DFT results

Crystal; Space group; System; Method; Remark; Result
HfVTi2N4; I4/mmm; -; DFT-PBEsol; "not the ground state; doubtful"; formation energy from the elements -1.68 eV/atom
CsAuZnTe2; Cmme; -; SevenNet-0 (machine-learned potential); -; formation energy from the elements -0.63 eV/atom
KTlCu4Nb2S8; Pm; -1% isotropic strain within the (100) plane; optB88-vdW; -; theoretical band gap 1.56 eV
β-niobium monohydride; -; -; DFT (LDA); -; "electronic density of states near the Fermi level (within about 0.2 eV) 0.280 states/eV per atom; average Fermi velocity 6.437 10⁵ m/s"
W2N; Pmmn; -; DFT (LDA); -; electronic density of states near the Fermi level (within about 0.2 eV) 0.313 states/eV per atom
Al4NAs3; Amm2; (010) biaxial strain, ε∥ = +3%, ε⊥ = 0; DFT-HSE06; -; lowest zone-centre optic mode frequency (negative when imaginary) -165.2 cm^-1
SrPtNi; Imma; -; DFT-r2SCAN; -; electronic density of states near the Fermi level (within about 0.4 eV) 0.660 states/eV per atom
In2B5Sb7; R3m; -; DFT-r2SCAN; -; electronic density of states near the Fermi level (within about 0.4 eV) 0.183 states/eV per atom